r²SCAN molecular dynamics predicts that the recoil ejection of H from the surface of Si0.5Ge0.5(100)-(2×1):H, one H per dimer atom, with an added O areal density of 19.6 nm⁻² (kick along the outward normal to the H atom, which has 1 H-O bond to the surface and lies 0.63 Å below the highest atom, 1.22 nm² cell at 0 K, one trajectory after a recoil of 5.672 eV) has a gain in potential energy (at 1.78 fs) of 2.39 eV, a gain in potential energy (at 4.49 fs) of 4.45 eV, a gain in potential energy (at 9.72 fs) of 5.06 eV and a gain in potential energy (at 16.61 fs) of 5.12 eV.
HSE06 ΔSCF on r²SCAN+rVV10 geometries predicts that an N atom (in C7H12NOZr; bonded to 2 C and Zr, and to Hf of the surface) of the adsorbed product of the step O-Zr(C5H5)(NMe2)2* + H2O → O-Zr(C5H5)(NMe2)(OH)* + HNMe2 (earlier: ZrCp(NMe2)3 binds at O-H and loses NMe2 as HNMe2) on hydroxylated (-111) face of monoclinic-phase HfO2 bearing 2.3 terminal and 2.3 bridging OH groups per square nanometer (coverage 0.76 per nm²) (remark: its lab check passed, but had no case like this; the product may have lower forms) has a core-level N 1s binding energy (from the vacuum level of the adsorbate-free surface, calibrated to one measured line) of 403.17 eV.
harmonic transition-state theory on optB88-vdW//rev-vdW-DF2 gives the reaction AlI3* → AlI2* + I* on Al/Ni-terminated NiAl(110) precovered with 3.0 (EtCp) per nm² (1.64 nm² cell) (remark: the same calculation in rev-vdW-DF2 missed its lab check on clean surfaces' barriers; an adsorbed state may be short-lived; it may split as it lands; the saddle has no imaginary mode on a rigid slab; may be too fast, as any rise to the separated fragments isn't counted) a log10 of the forward rate constant in s⁻¹ (200 °C) of -2.2, a log10 of the forward rate constant in s⁻¹ (300 °C) of 0.3 and a log10 of the forward rate constant in s⁻¹ (400 °C) of 2.1.
r²SCAN+rVV10 on rev-vdW-DF2 geometries predicts that an ordered monolayer of the alcohol C18H38O (R-OH → RO* + ½ H2, R = octadecyl) on pristine (111) facet of Au (remark: not checked against measurements; without the herringbone reconstruction; a small difference, which magnifies errors) has a reaction energy per added molecule (on going from 3.92 to 4.58 per nm², negative if favourable) of -0.8 eV and a reaction energy per added molecule (on going from 4.58 to 5.49 per nm², negative if favourable) of -0.6 eV.
transition-state theory on RPBE//r²SCAN+rVV10 gives the ligand transfer F* + AlF(CH3)2 → CH3* + AlF2(CH3), which hands CH3 to a top Zn atom (originally bonded to 4 F and 1 O) on surface-fluorinated wurtzite ZnO(10-10), θ(F) = 11.9 nm⁻² (1.34 nm² cell) (remark: r2SCAN+rVV10 missed its lab check on barriers; a higher saddle may lie on the way; the surface is metastable, as it has a lower form) a log10 of the rate constant of crossing the barrier in s⁻¹ (from the adsorbed state, 150 °C) of 1.7, a log10 of the rate constant of crossing the barrier in s⁻¹ (from the adsorbed state, 250 °C) of 3.7 and a log10 of the rate constant of crossing the barrier in s⁻¹ (from the adsorbed state, 350 °C) of 5.1.
RPBE gives carbon diffusion along the [001]-tilt Σ13 (510) symmetric grain boundary in bcc Mo (remark: the same calculation in r2SCAN missed its lab check) a migration barrier of the interstitial C (along [001]) of 1.41 eV and a migration barrier of the interstitial C (along [1-50]) of 2.82 eV.
rev-vdW-DF2 gives an ordered monolayer of the alkyne C14H26 (C-H* + R-C≡CH → C-CH=CHR*, R = dodecyl) on diamond(111), with one H on each top C atom (5.21 molecules per nm², 2 per cell) (remark: not checked against measurements) a reaction energy per molecule (from the uncoated surface and the gas, negative if favourable) of -2.17 eV and a reaction energy per area (from the uncoated surface and the gas, negative if favourable) of -11.3 eV/nm².
DFT (r2SCAN) predicts that interstitial H in amorphous In-Si oxide (In:Si = 5:1) (155-atom sample no. 3) (remark: a learned potential made the glass; not checked against measurements) has a mean energy over all O sites, relative to the most stable form found (charge +1) of 0.97 eV and a standard deviation of the energy over all O sites (charge +1) of 0.44 eV.